Simulation summary

hexagonal Y-Zn compound YZn5 (P6/mmm, hexagonal) / DFT-r2SCAN / interband ε2 (0.5 eV): 55 / interband ε2 (0.75 eV): 35 / interband ε2 (1 eV): 31 / interband ε2 (1.25 eV): 34 / interband ε2 (1.5 eV): 30 / interband ε2 (2 eV): 15
orthorhombic Pd2AuAs (palladium gold arsenide) (Cmcm, orthorhombic) / DFT-r2SCAN / interband ε2 (0.5 eV): 79 / interband ε2 (0.75 eV): 70 / interband ε2 (1 eV): 42 / interband ε2 (1.25 eV): 29 / interband ε2 (1.5 eV): 22 / interband ε2 (2 eV): 18
monoclinic Sr2C2At (C2/c, monoclinic) / r2SCAN+rVV10 / interband ε2 (0.5 eV): 2.3 / interband ε2 (0.75 eV): 8.0 / interband ε2 (1 eV): 3.8 / interband ε2 (1.25 eV): 2.6 / interband ε2 (1.5 eV): 2.0 / interband ε2 (2 eV): 2.7
Ac2GeTe (R-3m) / r2SCAN+rVV10 / interband ε2 (3 eV): 8.7 / interband ε2 (5 eV): 10
tetragonal Mg-In-Sn compound MgIn2Sn2 (P4/mbm, tetragonal) / DFT-r2SCAN / interband ε2 (3 eV): 9.9 / interband ε2 (5 eV): 2.0
cubic iron distannide (Fm-3m, cubic) / DFT-r2SCAN / interband ε2 (3 eV): 23 / interband ε2 (5 eV): 5.4
BaPt2In2 (C2/c) / DFT-r2SCAN / interband ε2 (0.5 eV): 51 / interband ε2 (0.75 eV): 40 / interband ε2 (1 eV): 28 / interband ε2 (1.25 eV): 25 / interband ε2 (1.5 eV): 22 / interband ε2 (2 eV): 12
Mg3IrZn2 (P2/m) / DFT-r2SCAN / interband ε2 (3 eV): 12 / interband ε2 (5 eV): 4.7
tetragonal Ca-Mg-Pd compound CaMgPd2 (P4/mmm, tetragonal) / DFT-r2SCAN / interband ε2 (3 eV): 6.3 / interband ε2 (5 eV): 3.7
orthorhombic Mg-In-Ga compound MgInGa (Amm2, orthorhombic) / DFT-r2SCAN / interband ε2 (0.5 eV): 175 / interband ε2 (0.75 eV): 90 / interband ε2 (1 eV): 58 / interband ε2 (1.25 eV): 48 / interband ε2 (1.5 eV): 37 / interband ε2 (2 eV): 17
cubic Pd-Ag compound Pd7Ag (Fm-3m, cubic) / DFT-r2SCAN / interband ε2 (0.5 eV): 64 / interband ε2 (0.75 eV): 49 / interband ε2 (1 eV): 33 / interband ε2 (1.25 eV): 28 / interband ε2 (1.5 eV): 24 / interband ε2 (2 eV): 16
hexagonal Y-Mg compound YMg7 (P-6m2, hexagonal) / DFT-r2SCAN / interband ε2 (3 eV): 7.4 / interband ε2 (5 eV): 1.7
tetragonal ThPd2Si2 (thorium palladium silicide) (I4/mmm, tetragonal) / DFT-r2SCAN / interband ε2 (3 eV): 8.2 / interband ε2 (5 eV): 9.4
LaNi5Zn7 (Imm2) / DFT-r2SCAN / interband ε2 (3 eV): 13 / interband ε2 (5 eV): 6.2
monoclinic Mg-Ag-In compound Mg3AgIn4 (C2/m, monoclinic) / DFT-r2SCAN / interband ε2 (3 eV): 5.4 / interband ε2 (5 eV): 1.3
Y2ZnAl2 (Immm) / DFT-r2SCAN / interband ε2 (0.5 eV): 31 / interband ε2 (0.75 eV): 30 / interband ε2 (1 eV): 31 / interband ε2 (1.25 eV): 29 / interband ε2 (1.5 eV): 20 / interband ε2 (2 eV): 17
tetragonal Ba-Au-In-Bi compound Ba2Au4InBi3 (P-4m2, tetragonal) / r2SCAN+rVV10 / interband ε2 (3 eV): 13 / interband ε2 (5 eV): 6.7
LiPuRuRh (F-43m) / DFT-r2SCAN / interband ε2 (3 eV): 20 / interband ε2 (5 eV): 11
hexagonal Y-Pd-Pt-Al compound YPdPtAl (P-6m2, hexagonal) / DFT-r2SCAN / interband ε2 (0.5 eV): 97 / interband ε2 (0.75 eV): 52 / interband ε2 (1 eV): 31 / interband ε2 (1.25 eV): 19 / interband ε2 (1.5 eV): 14 / interband ε2 (2 eV): 8.0
monoclinic Y3Se4 (yttrium selenide) (C2/m, monoclinic) / r2SCAN+rVV10 / interband ε2 (0.5 eV): 11 / interband ε2 (0.75 eV): 12 / interband ε2 (1 eV): 5.8 / interband ε2 (1.25 eV): 4.2 / interband ε2 (1.5 eV): 3.1 / interband ε2 (2 eV): 1.0
SrGaSb (Pnma) / r2SCAN+rVV10 / interband ε2 (3 eV): 14 / interband ε2 (5 eV): 6.4
monoclinic La4GeBi2Se (P2/m, monoclinic) / r2SCAN+rVV10 / interband ε2 (3 eV): 11 / interband ε2 (5 eV): 9.5
tetragonal PuSF (P4/nmm, tetragonal) / DFT-r2SCAN / interband ε2 (3 eV): 1.5 / interband ε2 (5 eV): 5.0
cubic Zr-Au-Zn compound ZrAu2Zn (Fm-3m, cubic) / DFT-r2SCAN / interband ε2 (3 eV): 13 / interband ε2 (5 eV): 9.9
orthorhombic CaPtSi2 (calcium platinum silicide) (Cmcm, orthorhombic) / DFT-r2SCAN / interband ε2 (0.5 eV): 25 / interband ε2 (0.75 eV): 27 / interband ε2 (1 eV): 29 / interband ε2 (1.25 eV): 26 / interband ε2 (1.5 eV): 20 / interband ε2 (2 eV): 13
La2Pt7Al12 (P-6) / DFT-r2SCAN / interband ε2 (0.5 eV): 68 / interband ε2 (0.75 eV): 48 / interband ε2 (1 eV): 45 / interband ε2 (1.25 eV): 28 / interband ε2 (1.5 eV): 22 / interband ε2 (2 eV): 16
rhombohedral Cu6MgS6 (copper magnesium sulfide) (R-3m, rhombohedral) / DFT-r2SCAN / interband ε2 (3 eV): 1.9 / interband ε2 (5 eV): 7.1
orthorhombic Ba-Ir-Al compound BaIrAl2 (Cmcm, orthorhombic) / DFT-r2SCAN / interband ε2 (3 eV): 7.2 / interband ε2 (5 eV): 4.9
orthorhombic RbPtSi (rubidium platinum silicide) (Cmce, orthorhombic) / DFT-r2SCAN / interband ε2 (0.5 eV): 22 / interband ε2 (0.75 eV): 26 / interband ε2 (1 eV): 31 / interband ε2 (1.25 eV): 14 / interband ε2 (1.5 eV): 12 / interband ε2 (2 eV): 7.6
La2Rh5C3 (P4/mbm) / DFT-r2SCAN / interband ε2 (0.5 eV): 61 / interband ε2 (0.75 eV): 36 / interband ε2 (1 eV): 32 / interband ε2 (1.25 eV): 24 / interband ε2 (1.5 eV): 20 / interband ε2 (2 eV): 19
tetragonal Y-Rh-Zn compound Y4Rh2Zn (P4/mmm, tetragonal) / DFT-r2SCAN / interband ε2 (0.5 eV): 41 / interband ε2 (0.75 eV): 33 / interband ε2 (1 eV): 34 / interband ε2 (1.25 eV): 33 / interband ε2 (1.5 eV): 19 / interband ε2 (2 eV): 9.5
monoclinic Y-Ag-Al compound YAg3Al (P21/m, monoclinic) / DFT-r2SCAN / interband ε2 (3 eV): 9.9 / interband ε2 (5 eV): 5.9